First-principles data

Task: estimate the r2SCAN result for TaNb₃W₂Mo₆ [Immm, #71].
Answer: states at Fermi level with spin-orbit coupling 0.45 per eV per atom

Q: What does r2SCAN give for MgZr₄Pd [P4/mmm, #123]?
A: The permittivity at 633 nm (ε1) is -5.0 and the permittivity at 633 nm (ε2) is 26.

Q: What does r2SCAN+rVV10 give for Sr(NH₃)₂Br₂ [C2/m, #12]?
A: The quadrupole coupling size (N) is 3.54 MHz, the highest NQR line (N) is 2.68 MHz, the field gradient Vzz (Br) is -4.62 ×10²¹ V/m², the field gradient's asymmetry (Br) is 0.27, the quadrupole coupling size (Br) is 34.5 MHz and the highest NQR line (Br) is 17.5 MHz.

Task: estimate the r2SCAN result for Mo3MnB4 [Pm].
Answer: nearest neighbours (B–B) 1.83 Å, nearest neighbours (Mn–B) 2.27 Å and nearest neighbours (Mo–B) 2.29 Å

Q: What does r2SCAN give for CaTaAsO₆ [P-31c, #163]?
A: The electrons per atom (filled shells, Ta 5d) is 2.3, the band centre from the valence band top (filled shells, Ta 5d) is -3.31 eV, the electrons per atom (filled shells, As 4s) is 0.6, the band centre from the valence band top (filled shells, As 4s) is -8.59 eV, the electrons per atom (filled shells, As 4p) is 1.1 and the band centre from the valence band top (filled shells, As 4p) is -5.04 eV.

Task: estimate the r2SCAN result for Y6Rh5Zn [Immm].
Answer: plasma frequency 4.33 eV, rms Fermi velocity 5.39 ×10⁵ m/s, resistivity times mean free path 14.8 ×10⁻¹⁶ Ω m², lowest plasma frequency 4.17 eV, highest plasma frequency 4.45 eV and resistivity times mean free path along best axis 14.4 ×10⁻¹⁶ Ω m²

Q: What does r2SCAN+U+rVV10 give for CsMoCl₆ [R3m, #160]?
A: The calculated band gap is 0.99 eV.

Task: estimate the r2SCAN result for Ni₃Pd₃Ge₂Si [P-62m, #189].
Answer: mean Bader basin volume (Ni) 11.3 Å³, mean Bader basin volume (Pd) 15.8 Å³, mean Bader basin volume (Ge) 13.0 Å³ and mean Bader basin volume (Si) 10.3 Å³

Task: estimate the r2SCAN result for Rb₂BaPt₂(CN)₈ [P4/mmm, #123].
Answer: nearest neighbours (C–N) 1.16 Å, nearest neighbours (Pt–C) 1.98 Å, nearest neighbours (Ba–N) 2.91 Å and nearest neighbours (Rb–N) 3.33 Å

Q: What does r2SCAN give for WPt₉Cu₂ [P4/mmm, #123]?
A: The permittivity at 633 nm (ε1) is -17 and the permittivity at 633 nm (ε2) is 34.

Q: What does r2SCAN+rVV10 give for Ba₂InO₃I [P4/nmm, #129]?
A: The mean Bader basin volume (Ba) is 24.4 Å³, the mean Bader basin volume (In) is 12.6 Å³, the mean Bader basin volume (O) is 15.2 Å³ and the mean Bader basin volume (I) is 45.2 Å³.

Task: estimate the r2SCAN+rVV10 result for Cs₂Mg₂Po₃ [C2/m, #12].
Answer: electron effective mass 0.20 m_e

Task: estimate the r2SCAN result for DyCr₂Ge₂ [I4/mmm, #139].
Answer: largest spin moment within a sphere without 4f moments 3.09 μB

Q: What does r2SCAN give for YRh7 [Fm-3m]?
A: The shear modulus is 121 GPa, the Young's modulus is 308 GPa, the Poisson ratio is 0.27, the density is 11.4 g/cm³, the hydrostatic bulk modulus is 224 GPa and the universal anisotropy index is 0.44.

Task: estimate the r2SCAN result for CsRb2Al3F12 [R-3m].
Answer: mean Bader basin volume (Cs) 29.9 Å³, mean Bader basin volume (Rb) 29.0 Å³, mean Bader basin volume (Al) 3.1 Å³ and mean Bader basin volume (F) 14.6 Å³

Q: What does r2SCAN give for Na₃Ce₂ThS₆ [C2/m, #12]?
A: The mean Bader charge (Na) is 0.87 e, the mean Bader charge (Ce) is 1.78 e, the mean Bader charge (Th) is 2.28 e and the mean Bader charge (S) is -1.41 e.